With r²SCAN, we obtain for TiMoAl4 in Amm2 a density of states within about 0.2 eV of the Fermi energy of 0.405 states/eV per atom.
With r2SCAN+SOC, we obtain for Hf2PtCu in No. 123 (remark: doubtful) a density of states within about 0.2 eV of the Fermi energy of 0.744 states/eV per atom.
With LDA, we obtain for RbZr2PCl6 in No. 123 a density of states within about 0.2 eV of the Fermi energy of 1.222 states/eV per atom.
Calculations on MnP-type NiGe (ε_[100] = +1.6%, uniaxial) with LDA (VWN) yield a density of states within about 0.2 eV of the Fermi energy of 0.303 states/eV per atom.
Calculations on tetragonal rutile VO2 (+2.4% (110) biaxial strain) with SCAN yield a density of states within about 0.2 eV of the Fermi energy of 0.452 states/eV per atom, a spin polarization near the Fermi level of 100 % and a largest local spin magnetic moment μ_spin of 1.182 μB.
Calculations on MoTaS2Se2 in No. 187 (+3% shear deformation between [11-20] and [1-100]) with LDA yield a density of states within about 0.2 eV of the Fermi energy of 0.443 states/eV per atom.
Calculations on Pt2Zn3 in No. 194 (using the Pt2Sn3 cell parameters) with LDA (remark: doubtful) yield a density of states within about 0.2 eV of the Fermi energy of 0.392 states/eV per atom.
With PBEsol+U, we obtain for GdPtHgMg in No. 216 (using the GdPtHgCd cell parameters) a density of states within about 0.2 eV of the Fermi energy of 0.569 states/eV per atom, an average Fermi velocity of 6.922 10⁵ m/s, a spin polarization near the Fermi level of 1.46 % and a largest local spin magnetic moment μ_spin of 7.082 μB.